Simulation summary

formula; space group; functional; remark; result
Ir4 Sc1 Sr1; F4̄3m; r2SCAN meta-GGA; -; ΔHf -0.50 eV/atom
TmSc2Cu; Pnma; r2SCAN meta-GGA; -; "plasma frequency 1.37 eV; RMS Fermi velocity 1.49 ×10⁵ m/s; ρ0 × λ 41.9 ×10⁻¹⁶ Ω m²; lowest Drude plasma frequency 1.20 eV; ωp,max 1.56 eV; ρλ along the most favorable axis 33.3 ×10⁻¹⁶ Ω m²"
F9 K3 Li1 Zn2; P3̄m1; r2SCAN meta-GGA; -; "reflectivity for light of wavelength 450 nm 1 %; reflectivity for light of wavelength 550 nm 1 %; reflectivity for light of wavelength 633 nm 0.0 %; reflectivity for light of wavelength 650 nm 1 %"
Al8 Mn4 Pr1; I4/mmm; r2SCAN meta-GGA; 4f moments left out; "logarithmic volume derivative of the magnetic moment 1.30; hydrostatic bulk modulus 90.9 GPa"
CsK3Se2; Pmc21; r²SCAN+rVV10; -; "⟨V_Bader⟩(Cs) 39.7 Å3; ⟨V_Bader⟩(K) 23.7 Å3; ⟨V_Bader⟩(Se) 51.2 Å3"
Cd1 Ge1 O8 P2; C2/m; HSE06 hybrid DFT; -; calculated bandgap energy 4.87 eV
Ag3 Sc3 Se8 Zr1; R3̄m; r2SCAN meta-GGA; -; "me* (∥ ab) 0.90 m0; electron mass parallel to the c-axis 1.3 m0"
LaZnAl3; I-4m2; r2SCAN meta-GGA; -; "zz component of the La electric-field-gradient tensor in its principal axis system 4.47 ×10²¹ V/m²; EFG asymmetry (La) 0.00; modulus of the lanthanum nuclear quadrupole coupling e²Qq/h 22.3 MHz; max. NQR freq. (La) 4.77 MHz; zz component of the Zn electric-field-gradient tensor in its principal axis system -3.73 ×10²¹ V/m²; EFG asymmetry (Zn) 0.00"